Computed values

## orthorhombic Y$_4$Ga$_3$Al (space group Pmm2), neutral yttrium-site vacancy (next to 2 Al and 5 Ga), 32-atom supercell
r²SCAN results
remark: doubtful: the average over energy may be far from the value at the Fermi level itself, and can even change the other way
near-Fermi-level density of states (DOS, window half-width ≈ 0.4 eV): 0.720 states/eV per atom